Within RPBE//r2SCAN+rVV10, the reaction Hf(en)* + 4 F* → Hf vacancy + HfF4(en)(g) (en = ethylenediamine) at a top Hf atom (originally bonded to 6 F; already out on the surface, 6.3 Å from its lattice site) on fluorinated monoclinic HfO2(-111), with 18.3 F per nm² (in a rebuilt form of the surface, 1.31 nm² cell) (remark: not checked against measurements; includes a rearrangement of the surface; the surface has many rebuilt forms, and lower ones may exist; the surface is metastable, as it has a lower form) is found to have a desorption energy of the etch product of 0.84 eV.
The reaction Hf(tfac)4* → Hf vacancy + Hf(tfac)4(g) (tfac = trifluoroacetylacetonate) at a top Hf atom (originally bonded to 6 F; already out on the surface, 6.3 Å from its lattice site) on F-terminated m-HfO2(-111) (18.3 F nm⁻²) (restructured surface, 1.31 nm² supercell) was studied in ωB97M-V//r2SCAN+rVV10 (remark: not checked against measurements; crowded by its periodic images; includes a rearrangement of the surface; the surface has many rebuilt forms, and lower ones may exist; the surface is metastable, as it has a lower form), where its desorption energy of the etch product equals 3.59 eV.
The reaction Mg(C2H5)* + F* → Mg vacancy + MgF(C2H5)(g) at a top Mg atom (originally bonded to 5 F) on MgF2 (110) surface (surface unit cell of 1.58 nm²) was studied in ωB97M-V//r2SCAN+rVV10 (remark: not checked against measurements), where its desorption energy of the etch product equals 4.52 eV.
The reaction Ga(NMe2)2* + F* → Ga vacancy + GaF(NMe2)2(g) at a top Ga atom (originally bonded to 6 F) on GaF3(01-12) surface at a six-coordinate site (surface unit cell of 2.01 nm²) was studied in r2SCAN+rVV10 (remark: not checked against measurements; a state may be metastable), where its desorption energy of the etch product equals 4.83 eV.
Within r2SCAN+rVV10, the reaction ScBr* + 2 F* → Sc vacancy + ScF2Br(g) at a top Sc atom (originally bonded to 6 F) on ScF3(100) surface at a six-coordinate site (surface unit cell of 1.62 nm²) (remark: not checked against measurements; includes a rearrangement of the surface; the vacancy's form may be peculiar to r2SCAN+rVV10) is found to have a desorption energy of the etch product of 4.67 eV.
Within ωB97M-V//r2SCAN+rVV10, the reaction Sn(SCH3)3* + F* → Sn vacancy + SnF(SCH3)3(g) at a top Sn atom (originally bonded to 5 O and 1 F) on fluorinated rutile SnO2(110), with 9.3 F per nm² (1.29 nm² cell) (remark: not checked against measurements; a state may be metastable; sensitive to the slab's thickness) is found to have a desorption energy of the etch product of 3.63 eV.
Within RPBE//r2SCAN+rVV10, the reaction NiCl2(NH3)* + 2 H* (on O) → Ni vacancy holding 2 H + NiCl2(NH3)(g) at a top Ni atom (originally bonded to 5 O) on bare NiO(100) (1.38 nm² cell) (remark: not checked against measurements) is found to have a desorption energy of the etch product of 0.89 eV.
Within rev-vdW-DF2//r2SCAN+rVV10, the reaction Al(HCOO)* + 2 F* → Al vacancy + AlF2(HCOO)(g) at a top Al atom (originally bonded to 6 F) on six-coordinate site of α-AlF3(01-12) (surface unit cell of 1.92 nm²) (remark: not checked against measurements) is found to have a desorption energy of the etch product of 5.53 eV.
The reaction Zr(NH3)2* + 4 F* → Zr vacancy + ZrF4(NH3)2(g) at a top Zr atom (originally bonded to 6 F) on (-111) face of β-ZrF4 (surface unit cell of 1.80 nm²) was studied in rev-vdW-DF2//r2SCAN+rVV10 (remark: not checked against measurements; a state may be metastable), where its desorption energy of the etch product equals 2.29 eV.
The reaction Zn(HCOO)2* → Zn(HCOO)2(g) at the added Zn atom (originally bonded to 5 F) on (110) ZnF2 with one additional ZnF2 unit (surface unit cell of 1.65 nm²) was studied in rev-vdW-DF2//r2SCAN+rVV10 (remark: not checked against measurements), where its desorption energy of the etch product equals 2.44 eV.
Within HSE06-D3(BJ)//r2SCAN+rVV10, the reaction Ba(C2H5)* + F* → Ba vacancy + BaF(C2H5)(g) at a top Ba atom (originally bonded to 7 F) on BaF2 (111) surface (surface unit cell of 1.48 nm²) (remark: not checked against measurements) is found to have a desorption energy of the etch product of 5.60 eV.
Within rev-vdW-DF2//r2SCAN+rVV10, the reaction Ca(OCH3)2* → Ca vacancy + Ca(OCH3)2(g) at a top Ca atom (originally bonded to 7 F) on CaF2 (111) surface (surface unit cell of 1.52 nm²) (remark: not checked against measurements) is found to have a desorption energy of the etch product of 5.72 eV.
The reaction Y(tfac)3* + 3 H* (on O) → Y vacancy holding 3 H + Y(tfac)3(g) (tfac = trifluoroacetylacetonate) at a top Y atom (originally bonded to 5 O) on clean Y2O3(111) surface of the bixbyite phase (surface unit cell of 1.94 nm²) was studied in ωB97M-V//r2SCAN+rVV10 (remark: not checked against measurements; a state may be metastable), where its desorption energy of the etch product equals 6.51 eV.
Within ωB97M-V//r2SCAN+rVV10, the reaction Si(SCH3)4* + 4 H* (on O) → Si vacancy holding 4 H + Si(SCH3)4(g) at a top Si atom (originally bonded to 4 O) on amorphous SiO2 (1.4 free OH per nm²) (surface unit cell of 1.45 nm²) (remark: not checked against measurements; a state may be metastable; another Si also takes a fifth neighbour, which the equation doesn't show; one patch of a glass that a learned potential made; the site is in a strained three-membered ring; the surface is metastable, as it has a lower form) is found to have a desorption energy of the etch product of 1.20 eV.
Within ωB97M-V//r2SCAN+rVV10, the reaction In(tfac)* + 2 F* → In vacancy + InF2(tfac)(g) (tfac = trifluoroacetylacetonate) at a top In atom (originally bonded to 6 F) on InF3 (01-12) surface (surface unit cell of 1.17 nm²) (remark: not checked against measurements) is found to have a desorption energy of the etch product of 4.47 eV.
The reaction AlCl3(PMe3)2* + 3 H* (on O) → Al vacancy holding 3 H + AlCl3(PMe3)2(g) at a top Al atom (originally bonded to 3 O) on pristine amorphous Al2O3 surface (surface unit cell of 1.11 nm²) was studied in ωB97M-V//r2SCAN+rVV10 (remark: not checked against measurements; a state may be metastable; crowded by its periodic images; one patch of a glass that a learned potential made), where its desorption energy of the etch product equals 2.23 eV.
The reaction Cu(dmae)* + Cl* → Cu vacancy + CuCl(dmae)(g) (dmae = 2-dimethylaminoethoxide) at a top Cu atom (originally bonded to 4 Cl) on CuCl2 (001) surface (surface unit cell of 1.67 nm²) was studied in RPBE//r2SCAN+rVV10 (remark: not checked against measurements; a lower magnetic state may exist; its electronic state is in doubt), where its desorption energy of the etch product equals 0.56 eV.
The reaction Cr(acac)2* + F* → Cr vacancy + CrF(acac)2(g) at a top Cr atom (originally bonded to 5 F) on fivefold site of CrF3(01-12) (surface unit cell of 1.27 nm²) was studied in rev-vdW-DF2//r2SCAN+rVV10 (remark: not checked against measurements; a state may be metastable; crowded by its periodic images; includes a rearrangement of the surface; its electronic state is in doubt), where its desorption energy of the etch product equals 5.33 eV.
Within r2SCAN+rVV10, the reaction Cu(C2H5)* → Cu vacancy + Cu(C2H5)(g) at a top Cu atom (originally bonded to 3 Cl) on CuCl (110) surface (surface unit cell of 1.60 nm²) (remark: not checked against measurements; the whole slab distorted, so it may not be the real surface) is found to have a desorption energy of the etch product of 2.66 eV.